Q: What does r2SCAN+rVV10 give for Sr₅Bi₃N in I4/mcm?
A: The rigidity modulus is 22 GPa and the elastic modulus (E) is 54 GPa.

Task: estimate the G0W0 with spin-orbit coupling result for Mg₂TaN₃ in Cmc2₁.
Answer: computed band-gap energy 4.6 eV

Q: What does r2SCAN give for Fe₇Al₁₂ in P1̄?
A: The E_form is -0.2 eV per atom.

Q: What does r2SCAN give for a (110) slab of Sc₆In₂O in Fm3̄m?
A: The E_surf is 1.3 J/m².